TbH₂Br (space group R3̄m)
functional: r²SCAN+rVV10
shortest Tb–H distance: 2.18 Å
shortest Tb–Br distance: 2.91 Å

ScHf₃Zr₄N₈ (space group R3̄m)
functional: r2SCAN meta-GGA
E_form: -1.97 eV atom⁻¹

SrCoO3 (space group Pna21)
functional: r²SCAN+U
shortest Co–O distance: 1.83 Å
shortest Sr–O distance: 2.54 Å

Li2CaZrSe4 (space group P2/m)
functional: r2SCAN meta-GGA
hole effective mass along b: 0.57 mₑ
hole band mass in a direction inclined at 6° to [100]: 0.70 mₑ
hole effective mass at 6 degrees from the direction perpendicular to the ab plane: 1.4 mₑ

Cu₂FeGeS₄ (space group I4̄)
functional: r2SCAN meta-GGA
average Bader volume of Cu: 13.6 Å³
average Bader volume of Fe: 12.9 Å³
average Bader volume of Ge: 13.5 Å³
average Bader volume of S: 23.5 Å³

Li₃PuCl₇ (space group Cm)
functional: r²SCAN+rVV10
energy above the convex hull: 59 meV per atom
cohesive energy (E_coh): 3.69 eV atom⁻¹
theoretical density: 3.23 g/cm³
ΔHf (incl. SOC): -2.084 eV atom⁻¹

Ca₅MgZn₆ (space group Immm)
functional: r2SCAN meta-GGA
real part of the relative permittivity at 633 nm: -5.5
imaginary part of the dielectric function at 633 nm: 9.0

ZrNi₂Ge₂ (space group P4/nmm)
functional: r2SCAN meta-GGA
imaginary part of the dielectric constant due to interband transitions at 0.5 eV: 48
imaginary part of the dielectric constant due to interband transitions at 0.75 eV: 39
imaginary part of the dielectric constant due to interband transitions at 1 eV: 25
imaginary part of the dielectric constant due to interband transitions at 1.25 eV: 21
imaginary part of the dielectric constant due to interband transitions at 1.5 eV: 22
imaginary part of the dielectric constant due to interband transitions at 2 eV: 21

CeTcMnSi2 (space group I-4m2)
functional: r2SCAN meta-GGA
technetium electric field gradient (Vzz): -2.65 ×10²¹ V/m²
EFG asymmetry parameter η at the Tc site: 0.00
magnitude of CQ(Tc): 8.28 MHz
highest nuclear quadrupole resonance frequency of technetium: 1.38 MHz
manganese electric field gradient (Vzz): 2.62 ×10²¹ V/m²
EFG asymmetry parameter η at the Mn site: 0.00

Cd₃ZnS₄ (space group P4̄3m)
functional: r2SCAN meta-GGA
Bader partial charge averaged over Cd sites: 0.93 e
Bader partial charge averaged over Zn sites: 0.98 e
Bader partial charge averaged over S sites: -0.94 e

zinc-blende gallium bismide
functional: r²SCAN+rVV10
shortest Ga–Bi distance: 2.74 Å

TlHg5Cl11 (space group C2/m)
functional: HSE06 hybrid DFT
calculated smallest valence-to-conduction band separation at the same k-point: 4.27 eV
calculated energy gap including spin-orbit interaction: 3.72 eV
calculated minimum direct band gap with spin-orbit coupling: 4.27 eV